We ran r2SCAN meta-GGA on CaMg3In4 [P4/mmm] and found that its colour CIELAB (L*) is 89, its colour CIELAB (a*) is 4, its colour CIELAB (b*) is 2 and its colour CIELAB (C*) is 4.
When GaMn$_2$Sr$_3$O$_9$ [P$\bar{3}$m1] is calculated with r²SCAN+U, the interband ε2 (3 eV) is 2.6 and the interband ε2 (5 eV) is 3.5.